Calculated properties

Q: What does PBE0-D3(BJ) on r2SCAN+rVV10 geometries give for the reaction Si-O + HF → Si-F + H-O of one molecule with one Si-O bond in organosilicate glass (SiCOH) with CH2 as a quarter of its bridges (modelled as Si32C16O48H32) (at one 1.62 Å bond picked for a low transition state, with the attacked Si bonded to 3 O and 1 C, and the leaving O to 2 Si at an angle of 127° to the bond) (remark: the glass is a bond-switching model; the attacked bond doesn't fully break)?
A: The computed gap of the cell at Γ (at the transition state) is 7.16 eV and the computed gap of the cell at Γ (in the product) is 7.07 eV.

Task: estimate the PBE0-D3(BJ) result for the gas-phase reaction TaCl4(Me-amd) → TaCl3(Me-amd) + Cl (Me-amd: N,N'-dimethylacetamidinato).
Answer: Ta-Cl distance to the leaving ligand in the reactant 2.344 Å, total Wiberg-Mayer bond order to the leaving ligand 0.87, relaxed force constant of the bond that breaks 183 N/m, Bader charge on the leaving ligand in the reactant -0.60 e and electronic dissociation energy to unrelaxed fragments 447 kJ/mol

Q: What does r2SCAN+rVV10 give for the tetragonal polymorph of ZrO2 (P42/nmc) with 6.25% of its cation sites taken by La and 6.25% by Ta (clamped to the polar phase's (001) plane at +2% biaxial strain, in its own lowest orientation, one quasi-random Zr28La2Ta2O64 cell) (remark: the tetragonal cell is distorted, and is tetragonal only on average)?
A: The density is 6.153 g/cm³ and the effective polar phonon frequency is 194 cm-1.

Task: estimate the RPBE//rev-vdW-DF2 result for SiH2SiH2/TaSi2(10-12) (Si-terminated) (remark: the same calculation in rev-vdW-DF2 missed its lab check; an adsorbate has partly split).
Answer: formation energy (against SiH4(g) and H2(g)) -0.74 eV

Q: What does r2SCAN+rVV10 give for the reaction Ta-O + H2 → Ta-H + H-O of one molecule with one Ta-O bond in non-crystalline Ta2O5 (at one 2.02 Å bond picked as typical, with the attacked Ta bonded to 6 O, and the leaving O to 2 Ta at an angle of 167° to the bond, in the product) (remark: a learned potential made the glass; other bonds change too; reducing the cations instead may be far more favourable; the attacked bond doesn't fully break)?
A: The Bader charge of the attacked Ta is 2.92 e, the Bader charge of the leaving O is -1.24 e, the Bader charge of the molecule's attacking H is -0.44 e and the Bader charge of the transferred H is 0.65 e.

Q: What does r2SCAN-D4//ωB97X-D3(BJ) give for gaseous LaCl2Br (name: bromodichlorolanthanum)?
A: The vertical ionization energy is 10.05 eV.

Task: estimate the rev-vdW-DF2//r2SCAN+rVV10 result for the reaction Al(CH3)3(g) → Al(CH3)2* + CH3* (dissociative adsorption) at two bonded surface atoms (bare Si and bare Si) on hydrogen-passivated silicon (110) surface outside the reaction site (1.25 nm² cell) (remark: r2SCAN+rVV10 missed its lab check on barriers; a barrierless path may exist; the saddle may be that of another motion).
Answer: activation barrier (from the adsorbed state) 0.02 eV, transition-state energy (relative to the separated reactants) -0.73 eV and reverse barrier 1.72 eV

Q: What does r2SCAN-D4//ωB97X-D3(BJ) give for the gas-phase dissociative ionization e⁻ + InMeCl2 → InCl2 + CH3⁺ + 2 e⁻ (remark: not checked against measurements)?
A: The thermochemical threshold energy at 0 K is 12.55 eV.

Task: estimate the HSE06 ΔSCF on r2SCAN geometries result for a complex of C substituting for O and C substituting for O in monoclinic hafnium dioxide (charge -2, on the O site with 4 Hf at 2.14 to 2.25 Å and the O site with 3 Hf at 2.04 to 2.14 Å, atom: Hf with 5 O at 2.03 to 2.48 Å and 2 C at 2.11 to 2.17 Å, 2.1 Å from the defect) (remark: such values missed their lab check, which had only other elements; the frozen core may make Hf's shifts 10 to 20% too large).
Answer: core-level Hf 4f binding-energy shift (relative to the perfect crystal) -2.13 eV

Task: estimate the r2SCAN with spin–orbit coupling + Boltzmann transport with a constant mean free path result for BaZnSn [P63/mmc] (r2SCAN structure) (remark: the same calculation in r2SCAN missed its lab check; the mean Hall coefficient's sign depends on the scattering that is assumed; so anisotropic that a polycrystal's value can lie far from the mean).
Answer: ordinary weak-field Hall coefficient at 295 K (negative if electron-like) (field along a) -44.1 ×10⁻¹⁰ m³/C, ordinary weak-field Hall coefficient at 295 K (negative if electron-like) (field along c) 13.7 ×10⁻¹⁰ m³/C and ordinary weak-field Hall coefficient at 295 K (negative if electron-like) (averaged over directions) -24.8 ×10⁻¹⁰ m³/C

Task: estimate the r2SCAN with spin–orbit coupling result for eta2-CuAl [C2/m] (remark: not checked against measurements).
Answer: ballistic conductance per area (across the (001) plane) 0.620 ×10¹⁵ S/m², ballistic conductance per area (across the (100) plane) 0.551 ×10¹⁵ S/m², ballistic conductance per area (across the (010) plane) 0.629 ×10¹⁵ S/m², ballistic conductance per area (across the (110) plane) 0.627 ×10¹⁵ S/m², ballistic conductance per area (across the (101) plane) 0.583 ×10¹⁵ S/m² and ballistic conductance per area (across the (011) plane) 0.660 ×10¹⁵ S/m²

Q: What does LDA give for Pca21-phase Hf0.5Zr0.5O2 doped with 3.12% Gd and 3.12% Ga (cation-site basis) and containing 1.56% compensating O vacancies (O-site basis) (stress-free, one quasi-random Hf15Zr15GdGaO63 cell, single domain, axis 1 the long one and 3 along the polarization as counted from fluorite) (remark: not checked against measurements)?
A: The piezoelectric constant e33 is -1.29 C/m², the piezoelectric constant e31 is -0.57 C/m², the piezoelectric constant e32 is -1.33 C/m², the piezoelectric constant e15 is 0.00 C/m² and the piezoelectric constant e24 is 0.89 C/m².

Task: estimate the r2SCAN result for an H atom (of a hydroxyl; nearest O at 0.991 and 1.71 Å; its O has Ga at 2.01 Å (which has 5 O), Ga at 2.11 Å (6 O), In at 2.25 Å (5 O)) at an O vacancy holding two H (charge +2; as one H on metal and a hydroxyl; the missing O was bonded to 3 Ga; nearest metals Ga at 1.8 Å, Ga at 2.4 Å, Ga at 2.8 Å, Ga at 2.9 Å and Ga at 3.1 Å) in amorphous indium gallium zinc oxide with an atomic ratio of In:Ga:Zn = 1:4:1 (remark: such values missed their lab check, which had only other elements; a learned potential made the glass).
Answer: quadrupole coupling C_Q of ²H 0.214 MHz and field-gradient asymmetry η 0.05

Q: What does r2SCAN give for C in an interstitial position in beta-trisilicon tetranitride (charge +2) (remark: such values missed their lab check; the frozen core may make Si's shifts 10 to 20% too large)?
A: The initial-state Si 2p binding-energy shift from the perfect crystal (mean over 2 atoms 2.0 Å from the defect's centre) is 1.59 eV, the initial-state Si 2p binding-energy shift from the perfect crystal (mean over 2 atoms 2.4 Å from the defect's centre) is 1.86 eV, the initial-state Si 2p binding-energy shift from the perfect crystal (mean over 2 atoms 2.8 Å from the defect's centre) is 1.42 eV and the initial-state Si 2p binding-energy shift from the perfect crystal (one atom 3.1 Å from the defect's centre) is 0.85 eV.

Task: estimate the HSE06 on r2SCAN geometries result for As-substituted Si3Ge (P-4m2, 12.5% of the Ge sublattice, dopant concentration 1.5×10²¹ cm⁻³) (ordered alloy, periodic array of neutral dopants, at the undoped r2SCAN lattice, no spin-orbit coupling) (remark: not checked against measurements).
Answer: band velocity relative to the undoped band's (corrected for the array's band folding, at the Fermi surface) 1.02, spectral weight kept by the unfolded band (at the Fermi surface) 94 %, share of the band on As (at the Fermi surface) 7.7 % and share of the band on the replaced atom before doping (at the Fermi surface) 4.4 %

Task: estimate the r2SCAN-D4//ωB97X-D3(BJ) result for the gas-phase dissociative ionization e⁻ + Y(MeCp)2 → Y(MeCp)⁺ + MeCp + 2 e⁻ (remark: not checked against measurements).
Answer: thermochemical threshold energy at 0 K 9.34 eV

Q: What does HSE06 give for interstitial Si in α-quartz silicon dioxide (charge +3, spin 1/2, about C1 symmetry, nucleus: O with 2 Si at 1.60 to 1.64 Å, 3.02 Å from the atom with the most spin) (remark: this charge is never the stable one)?
A: The net p spin on the atom (in its PAW sphere) is 0.018 electrons.

Q: What does rev-vdW-DF2 give for the reaction Al(N(CH3)3)* → Al* + N(CH3)3* on Rh(111) precovered with 9.9 AlCl per nm² (1.01 nm² cell) (remark: this method missed its lab check on clean surfaces' barriers; the saddle has no imaginary mode on a rigid slab; the surface itself rearranges; the layer rearranges into a higher form than its reference, and a lower one may exist; it binds differently on the clean surface)?
A: The energy of the transition state less that on the clean surface, both relative to the gas is 1.65 eV.

Task: estimate the r2SCAN result for an O atom (bonded to 3 In and 1 Ga; 2.61 Å from the defect) at interstitial H (charge -1; as a hydroxyl; nearest metals In at 2.5 Å, Zn at 2.6 Å, In at 2.6 Å, Ga at 2.8 Å and Zn at 2.8 Å) in InGaZnO4 quenched into the amorphous state at 3 K ps⁻¹ (remark: such values missed their lab check; a learned potential made the glass; it may ionize in a larger cell; metals trap two of the electrons, and in HSE06 such forms are almost never as stable as charge +1).
Answer: quadrupole coupling C_Q of ¹⁷O -1.81 MHz and field-gradient asymmetry η 0.60

Task: estimate the harmonic transition-state theory on rev-vdW-DF2 result for SiH2Cl2(ads) → SiHCl2(ads) + H(ads) on the Ru(0001) surface (remark: this method missed its lab check on barriers; it probably has a faster way to split; no saddle, as the path falls straight to the products; a reactant or product has no intact minimum).
Answer: log10 of the backward rate constant in s⁻¹ (300 °C, per site at unit coverages) -10.3

Task: estimate the PBEsol on r2SCAN geometries result for one impact of a neutral 8 eV He atom on clean W(100) surface (incident along the normal, on a line that passes 0.81 Å from W at the top and 1.67 Å from W 1.5 Å below the top, slab at 0 K, at the moment of the greatest force on the projectile) (remark: not checked against measurements; one trajectory, not a mean).
Answer: potential energy (relative to the slab at rest and the projectile far away) 5.46 eV

Q: What does HSE06 give for Pt on Ge's site in diamond-cubic Ge [Fd-3m] (neutral) (remark: rough, as its electronic state depends on the k-points; rough, as an atom is too loosely held to be harmonic; the force constants are rough)?
A: The on-site force constant of Pt (softest direction) is 11.8 eV/Å², the on-site force constant of Pt (intermediate direction) is 11.8 eV/Å² and the on-site force constant of Pt (stiffest direction) is 16.4 eV/Å².

Task: estimate the r2SCAN + one-dimensional multiphonon theory with HSE06 coupling result for N in an interstitial position in β-gallia (net spin 1 μB at charge 0 and 0 μB at charge -1, in a metastable form at charge -1) (remark: a lower electronic state was found; such values missed their lab check badly, and real capture can be far faster).
Answer: direct multiphonon capture cross-section at 300 K (electron capture at charge 0) 2e-20 cm²

Task: estimate the optB88-vdW//rev-vdW-DF2 result for the reaction Sc(acac)2* → Sc(acac)* + acac* on Al/Sc-terminated Al3Sc(111) (acac: acetylacetonate) (remark: this method puts whole depositions too far uphill).
Answer: reaction energy (each species adsorbed separately) 0.67 eV

Task: estimate the r2SCAN result for a Zn atom (bonded to 3 O and 1 H; to 4 O without the defect; 1.84 Å from the defect) at an O vacancy holding one H (charge +1; as H on metal; the missing O was bonded to 2 Ga and 2 Zn; nearest metals Ga at 1.9 Å, Zn at 2.0 Å, Zn at 2.3 Å, Ga at 2.4 Å and Ga at 3.2 Å) in non-crystalline Ga-Zn oxide of metal composition Ga:Zn = 5:1 (remark: such values missed their lab check; a learned potential made the glass).
Answer: quadrupole coupling C_Q of ⁶⁷Zn 38.7 MHz and field-gradient asymmetry η 0.49

Q: What does r2SCAN-D4//ωB97X-D3(BJ) give for gaseous ZrH2Cl (name: chlorodihydridozirconium) (remark: not checked against measurements; a structure keeps a stray imaginary mode; a ground state's spin is unsure)?
A: The adiabatic electron affinity is 1.14 eV.

Task: estimate the r2SCAN+rVV10//rev-vdW-DF2 result for the surface reaction CH3OH_ads → CH2OH_ads + H_ads on Mo(110) with 10.7 × 10¹⁴ cm⁻² of preadsorbed F (1.12 nm² cell) (remark: the same calculation in rev-vdW-DF2 missed its lab check on clean surfaces' barriers; the layer has a lower arrangement that the search missed; the barrier may be too high, as the path starts above the reactants' lowest state; counts from the reactant's rearranged layer; the top may be too high, as its layer is in a higher form than the reactant's; any barrier to entering the layer is left out).
Answer: energy of the transition state relative to the gas-phase reactant -0.18 eV

Task: estimate the r2SCAN+rVV10 result for an N atom (bonded to 2 C and W, and to Al of the surface; one of 2 alike) of intact adsorbed W(NtBu)2(NMe2)2 on clean α-Al2O3(0001) slab (coverage 0.73 per nm²).
Answer: shortest bond length N-C 1.47 Å, longest bond length N-C 1.48 Å, bond length N-W 2.20 Å, bond length N-Al (to the surface) 1.90 Å and height above the adsorbate-free surface's top heavy atom 2.1 Å

Q: What does r2SCAN+rVV10//rev-vdW-DF2 give for the reaction CH2CCHCH(a) → CH2CCHC(a) + H(a) on PtSi(011), Si termination, b < a < c axis convention (remark: not checked against measurements)?
A: The reaction energy (each species adsorbed separately) is 1.11 eV.

Q: What does HISS give for N on O's site in wurtzite ZnO [P63mc] (net spin 1 μB at charge 0 and 0 μB at charge -1) (remark: this level is far from its measurements; from an extrapolated curve; such barriers missed their lab check, and real ones can be far lower)?
A: The classical capture barrier from the configuration-coordinate curves (hole capture at charge -1) is 0.54 eV.

Task: estimate the HSE06 result for interstitial-type H defect near the boundary of non-crystalline Al2O3 on non-crystalline InGaZnO4 (4.5 Å into the amorphous InGaZnO4 from interface 1, bonded to 1 O at charge +1, bonded to 1 Ga at charge -1) (remark: one site in one model; a metastable level; the glass itself may hold the carrier; the H stays a proton, with its electrons on the stack's own atoms; this method missed its lab check).
Answer: transition level above valence band of amorphous InGaZnO4 (0/-1) 2.21 eV, transition level below conduction band of amorphous InGaZnO4 (0/-1) 0.42 eV, transition level above valence band of amorphous Al2O3 (0/-1) 1.77 eV and transition level below conduction band of amorphous Al2O3 (0/-1) 3.66 eV

Task: estimate the r2SCAN-D4/SMD//B3LYP-D4 result for Si–C bond cleavage in the SiC or SiCO cluster model Si(OH)2F-CH2SiH3 by F⁻ in aqueous solution (3 further explicit waters, etchant at 1 mol/L, associative path) (remark: this method missed its lab check).
Answer: Gibbs energy barrier at 25 °C (largest rise from the reactants or any minimum reached first) 130.6 kJ/mol and log10 of the Eyring rate per bond in s⁻¹ (25 °C, 1 mol/L of etchant) -10.1